With DFT (r2SCAN), we obtain for monoclinic GaAs3O9(011) surface (space group P21/c) a surface energy γ of 0.59 J m-2.
With hybrid DFT (HSE06), we obtain for cubic Ca3Zn3Sb4 (space group I-43d) a computed minimum direct band gap of 1.10 eV and a computed fundamental gap including spin–orbit effects of 0.79 eV.
With r2SCAN+rVV10, we obtain for the (20-1) surface of K2SbOF5 (space group C2/m) a surface energy γ of 0.28 J m-2.
With r2SCANh, we obtain for monoclinic Li2CoO3 (space group C2/m) a largest atom-resolved magnetic moment of 0.85 μ_B, a magnetization of 0.00 T and a ferromagnetic stabilization energy relative to the lowest competing magnetic order of -3 meV per magnetic atom.
With DFT (r2SCAN), we obtain for Ca5Tb4Ge10 (space group Cmmm) a formation energy of -0.80 eV atom⁻¹.
With OFR2, we obtain for trigonal RhPtBi2 (space group P-3m1) a crystallographic density D_x of 13.73 g cm⁻³ and a DOS at E_F of 0.52 per eV per atom.
With G0W0 from r2SCAN (with r2SCAN's spin-orbit coupling added), we obtain for monoclinic GaSi3C3N (space group Pm) a computed lowest direct G₀W₀ quasiparticle gap including SOC of 4.58 eV and a computed difference between the direct and fundamental band gaps (G0W0+SOC) of 0.65 eV.
With DFT (r2SCAN), we obtain for cubic CsSc26C20 (space group Fm-3m) a crystallographic density D_x of 3.61 g cm⁻³, an energy relative to the most stable decomposition products of 177 meV atom⁻¹, a cohesive energy per atom of 5.93 eV atom⁻¹ and a DOS at E_F of 0.59 per eV per atom.
Calculations on monoclinic bismuth scandate with r2SCAN+rVV10 yield an incompressibility of 103 GPa.
Calculations on tetragonal LaRh2P2(201) surface (space group P4/nmm) with DFT (r2SCAN) yield a surface energy γ of 1.03 J m-2.
Calculations on monoclinic Cu2HgSnSe2S2 (space group C2) with hybrid DFT (HSE06) yield a computed bandgap energy of 0.51 eV.
Calculations on rhombohedral LiBeVO4(10-10) surface (space group R3) with DFT (r2SCAN) yield a surface energy γ of 0.81 J m-2.
Calculations on the neutral tellurium vacancy (V_Te) in tetragonal LiSr4BiTe3 (space group P4/nmm) (Te-rich) with r2SCAN+rVV10 yield an E_f of 4.59 eV.
With r2SCAN+rVV10, we obtain for triclinic sodium tetratitanate (Na2Ti4O9) (space group P-1) an elongation ratio of the Wulff shape of 1.21, a particle flatness (Wulff model) of 1.95, a surface area fraction of the dominant form on the equilibrium crystal shape of 39 %, a Wulff-shape surface energy Σγ_hkl A_hkl/ΣA_hkl of 0.81 J m-2, a 5 nm particle formation energy of -3.039 eV atom⁻¹ and a particle sphericity from the Wulff construction of 0.84.
With r2SCAN+rVV10, we obtain for InCrNbO7 (space group P-1) a formation energy of -2.16 eV atom⁻¹.
With hybrid DFT (HSE06), we obtain for tetragonal Zn2PCl (space group I-42d) a computed minimum direct band gap of 3.09 eV.